Simulation summary

crystal  space group  case  functional  atomic volume [Å³/atom]
Hf2SiN4  P21/c  -  DFT (r2SCAN)  10.9
CoNi  R-3m  -  DFT (r2SCAN)  10.6
La₂Th₄O₁₁  Cm  -  DFT (r2SCAN)  16.0
tetragonal dialuminum trisulfide  -  -  DFT (r2SCAN)  18.6
BiAl₃Te₆  P1  -  r2SCAN+rVV10  32.8
Mg2HgO3  P-3m1  -  r2SCAN+rVV10  11.8
Ga3WN5  R3m  -  DFT (r2SCAN)  11.1
La₂AlSe₅  Pmc2₁  -  r2SCAN+rVV10  26.0
WGaSi  P3₂12  -  DFT (r2SCAN)  14.2
CaZr₅C₃  P-3m1  -  DFT (r2SCAN)  18.3
WMo₂N₃  P3m1  -  DFT (r2SCAN)  10.1
CoRh₂  R-3m  -  DFT (r2SCAN)  12.9
ZrNiCu  Cmcm  ISPIN = 1  DFT (r2SCAN)  14.8
TiTa2O7  Pnma  -  r2SCAN+rVV10  11.4
Be4Ni3Al5O16  P1  -  hybrid DFT (HSE06)  8.3
V₂TcO₇  Pa-3  -  hybrid DFT (HSE06)  16.0